Computed values

| Compound | System | Functional | Remark | Result |
|---|---|---|---|---|
| CO-precovered Ir(111) (3.9 CO per nm²) with adsorbed CHOH | 1.03 nm² cell | optB88-vdW//rev-vdW-DF2 | the same calculation in rev-vdW-DF2 missed its lab check on clean surfaces | formation energy (against CH4(g), H2O(g) and H2(g)) 1.15 eV; change in adsorption energy from the clean surface (positive if weaker) 0.23 eV |
| five-coordinate site of α-AlF3(01-12) | top Al atom (originally bonded to 5 F) carrying 2 dmae (the surface has 2 F fewer; dmae = 2-dimethylaminoethoxide), 1.92 nm² cell | r2SCAN+rVV10 | a state may be metastable | Bader charge of the Al atom 2.63 e; total Bader charge of the ligands -1.57 e; outward displacement of the Al atom 0.06 Å; length of the Al atom's shortest bond to the surface 1.73 Å; number of the Al atom's remaining bonds to the surface 3 |
| Al2O3 layer on the (0001) surface of GaN | O atom (bonded to 1 H at 1.00 Å, 1 Al at 1.84 Å and 1 Ga at 1.93 Å; bonded to the added H; 0.8 Å into the amorphous Al2O3 from the interface at the Ga face (0001) of GaN) at an O vacancy with added 2 H (charge +4; 1.7 Å into the amorphous Al2O3 from the interface at the Ga face (0001) of GaN) in a stack | PBEsol ΔSCF on HSE06 geometries | atoms' shifts narrowly missed their lab check; one small model of the interface; the glass has partly ordered; includes a wider rearrangement of the stack; the passivant doesn't stay bonded at the defect | core-level O 1s binding-energy shift (relative to the mean line inside the amorphous Al2O3 without the defect) 2.05 eV; initial-state part of the O 1s shift (relative to the mean line inside the amorphous Al2O3 without the defect) 2.35 eV; final-state (screening) part of the O 1s shift (relative to the mean line inside the amorphous Al2O3 without the defect) -0.30 eV |
| PtSSe (S-Pt-Se from the bottom) on GaS bilayer with the GaS layer on AbbA and the PtSSe layer on BaC sites | sites lettered from the bottom, anions in capitals, strained to a common lattice | HSE06 on r2SCAN+rVV10 geometries | not checked against measurements | valence band maximum relative to the vacuum above (at 0.20 of the way from Γ to K) -5.733 eV; share of the valence band maximum on layer 1 from the bottom 54 %; share of the valence band maximum on layer 2 from the bottom 46 %; conduction band minimum relative to the vacuum above (at 0.75 of the way from Γ to K) -3.858 eV; share of the conduction band minimum on layer 1 from the bottom 1 %; share of the conduction band minimum on layer 2 from the bottom 99 % |